Calculated properties

Task: estimate the DFT (r2SCAN) result for CoNi (P4/nmm).
Answer: plasma energy 7.20 eV, √⟨v_F²⟩ 5.05 ×10⁵ m/s, figure of merit ρ0λ 6.19 ×10⁻¹⁶ Ω m², ωp,min 6.94 eV, maximum plasma frequency 7.33 eV and ρλ product along the best axis 5.74 ×10⁻¹⁶ Ω m²